With DFT (PBEsol), we obtain for the band of the bend of OH bonded to Si (mixed with the Si-O stretch of OH bonded to Si; one mode per cell) at the reacting site after the step O-HfBr3* + H2S → O-HfBr2(SH)* + HBr (earlier: HfBr4 binds at O-H and loses Br as HBr) on hydroxylated α-cristobalite SiO<sub>2</sub>(101) (single silanols, 4.9 OH/nm²) (lateral cell size 1.6 nm²) (remark: not checked against measurements; the product may have lower forms) an IR intensity per cell with the field normal to the surface of 35 km/mol.